First-principles data

Q: What does HSE give for Cs₂NbI₄Cl₂ (I4/mmm)?
A: The computed direct band gap is 1.63 eV.

Q: What does r²SCAN give for AgPtRhO₄ (Imma)?
A: The m_e* is 0.84 mₑ.

Q: What does r²SCAN give for cubic Ba₂BiTaO₆?
A: The mean atoms-in-molecules (AIM) charge on Ba is 1.61 e, the mean atoms-in-molecules (AIM) charge on Bi is 1.95 e, the mean atoms-in-molecules (AIM) charge on Ta is 2.99 e and the mean atoms-in-molecules (AIM) charge on O is -1.36 e.

Q: What does r²SCAN give for Ca2Pt2In3Ge (Cm)?
A: The shear modulus G is 38.9 GPa, the modulus of elasticity is 100 GPa, the Poisson ratio is 0.29, the crystal density is 8.52 g/cm³, the bulk modulus −V(∂P/∂V) is 76.8 GPa and the universal anisotropy index A^U is 0.60.